DFT results

Formula & System & Functional & Remark & Result \\
\hline
heavily germanium-doped In2O3 (Ia-3) with 6.25% indium-site substitution (1.9×10²¹ cm⁻³) & periodic array of neutral dopants, site beside 6 O, at the undoped r2SCAN lattice, site symmetry -3, no spin-orbit coupling & r2SCAN & the same calculation in HSE06 missed its lab check; another form is close in energy, and other methods may prefer it & ΔEBM (pristine host, rigid-band model, equal electron density) 1.716 eV; m*_opt (undoped host, rigid bands, same electron concentration) 0.463 m_e; unscreened free-carrier plasma energy from rigid filling of the undoped host's conduction bands to the same electron concentration 2.38 eV \\
F-43m GaAs with [Ge_As] = 1.4×10²¹ cm⁻³ (6.25% of As sites) & periodic array of neutral dopants, at the undoped r2SCAN lattice, no spin-orbit coupling & r2SCAN & the same calculation in HSE06 missed its lab check & Burstein–Moss shift of the undoped host at the same hole concentration in the rigid-band approximation 0.641 eV; rigid-band m*_opt of the dopant-free host at matched hole concentration 0.435 m_e; rigid-band unscreened plasma energy of the pristine host at equal hole density 2.09 eV \\
Ge (Fd-3m) with Bi on 0.781% of the Ge sites (3.4×10²⁰ cm⁻³) & periodic array of neutral dopants, at the undoped r2SCAN lattice, no spin-orbit coupling, conduction band edge taken at L & HSE06 on r2SCAN geometries & this method missed its lab check; the sampled k-points may miss some valleys & absorption-edge blueshift for the pristine host with as many added electrons and a uniform compensating background 0.345 eV; m*e,opt of the undoped host at matched carrier density with jellium compensation 0.145 m_e; intraband plasma frequency of the pure host at equal electron doping with a homogeneous neutralizing background 1.80 eV \\
0.781 at.% B-substituted Ge (Fd-3m, impurity density 3.4×10²⁰ cm⁻³) & periodic array of neutral dopants, at the undoped r2SCAN lattice, no spin-orbit coupling, conduction band edge taken at L & LAK on r2SCAN geometries & the same calculation in HSE06 missed its lab check & optical band gap widening 0.386 eV; hole optical mass 0.281 m_e; plasma energy Ep without background dielectric screening 1.29 eV \\
SnO2 (space group P42/mnm) with 1.56% of the O atoms replaced by H (8.6×10²⁰ cm⁻³) & periodic array of neutral dopants, at the undoped r2SCAN lattice, no spin-orbit coupling & TASK on r2SCAN geometries & the same calculation in HSE06 missed its lab check & ΔEBM (pristine host, rigid-band model, equal electron density) 1.202 eV; m*_opt (undoped host, rigid bands, same electron concentration) 0.388 m_e; unscreened free-carrier plasma energy from rigid filling of the undoped host's conduction bands to the same electron concentration 1.75 eV \\
crystalline InGaZnO4 (R3m) at a substitutional Ge doping level of 3.1×10²¹/cm³ (Ga-site fraction 25%) & crystal with Ga and Zn in separate layers, periodic array of neutral dopants, at the undoped r2SCAN lattice, no spin-orbit coupling & HSE06 on r2SCAN geometries & this method missed its lab check & ΔEBM (pristine host, rigid-band model, equal electron density) 2.012 eV; m*_opt (undoped host, rigid bands, same electron concentration) 0.637 m_e; unscreened free-carrier plasma energy from rigid filling of the undoped host's conduction bands to the same electron concentration 2.58 eV \\
1.85 at.% B-substituted Ge (Fd-3m, impurity density 8.1×10²⁰ cm⁻³) & periodic array of neutral dopants, at the undoped r2SCAN lattice, no spin-orbit coupling, conduction band edge taken at L & r2SCAN & the same calculation in HSE06 missed its lab check & Burstein–Moss shift of the undoped host at the same hole concentration in the rigid-band approximation 0.677 eV; rigid-band m*_opt of the dopant-free host at matched hole concentration 0.293 m_e; rigid-band unscreened plasma energy of the pristine host at equal hole density 1.95 eV \\
1.56 at.% Sb-substituted Ge (Fd-3m, impurity density 6.8×10²⁰ cm⁻³) & periodic array of neutral dopants, at the undoped r2SCAN lattice, no spin-orbit coupling, conduction band edge taken at L & r2SCAN & the same calculation in HSE06 missed its lab check; the sampled k-points may miss some valleys & absorption-edge blueshift for the pristine host with as many added electrons and a uniform compensating background 0.498 eV; m*e,opt of the undoped host at matched carrier density with jellium compensation 0.167 m_e; intraband plasma frequency of the pure host at equal electron doping with a homogeneous neutralizing background 2.38 eV \\